Within transition-state theory on HSE06-D3(BJ)//r2SCAN+rVV10, the reaction [C5H13O2Si]* + Ru(dmbd)(CO)3 → [C5H13O2Si]Ru(dmbd)(CO)2* + CO (Ru(dmbd)(CO)3 = tricarbonyl(2,3-dimethylbutadiene)ruthenium) at a full inhibitor layer of trimethoxy(propyl)silane (bound by Si(nPr)(OMe)3 + H* → SiC5H13O2* + CH4O; 2.8 per nm²), less one molecule per cell, on a-SiO2 with a surface OH coverage of 4.1 per nm² (at a gas pressure of 10 Pa, in a 1.45 nm² simulation cell) (remark: not checked against measurements; an unconfirmed saddle; one patch of a glass that a learned potential made; the slab has a lower form; with estimated vibrations) is found to have a Arrhenius activation energy of the reaction from the adsorbed state (250 °C) of 2.17 eV, a log10 of the rate constant of the reaction from the adsorbed state in s⁻¹ (250 °C) of -9.8, a log10 of the reverse rate constant in s⁻¹ (250 °C) of 10.6 and a log10 of the reaction probability per collision (250 °C) of -20.4.